Simulation summary

crystal & system & method & remark & result \\
\hline
amorphous SiO2 surface bearing 4.1 OH per square nanometre & etch step (*O)2SiF2 + HF(g) + H2O(g) → (*O)SiF3 + *OH + H2O(g) (HF breaking the Si-O back bond, with H2O as the proton's relay), one Si at the site coordinated before the step to F at 1.58 and 1.58 Å and O at 1.59 and 1.61 Å, 1.45 nm² simulation cell & HSE06-D3(BJ)//r2SCAN+rVV10 & not checked against measurements; one patch of a glass that a learned potential made; one site of one small amorphous model; the reference surface relaxed to a lower form; the surface is metastable, as it has a lower form & co-adsorption energy of both molecules before reaction (negative if bound) -1.21 eV; reaction energy from the separated reactants to the separated products -0.31 eV; lowest reaction energy found among the sites, separated reactants to separated products -0.48 eV; energy of reaction from the isolated reactants to the adsorbed products, without desorption -1.01 eV \\
Si(100)-(2×1) surface with one NH2 and one H per dimer (all NH2 on the same side of the dimer row) & etch step (*Si)2(*SiH)Si(NH2) + HF(g) + H2O(g) → (*Si)2(*SiH)SiF + H2O(g) + NH3(g) (HF replacing NH2, with H2O as the proton's relay), 1.18 nm² supercell & RPBE//r2SCAN+rVV10 & not checked against measurements & co-adsorption energy of the two reactant molecules (negative if bound) -0.59 eV; reaction energy from separated reactants to separated products -0.90 eV; ΔE_rxn from isolated reactants to adsorbed products (before desorption) -1.02 eV; energy change on desorption of both gaseous product molecules 0.12 eV \\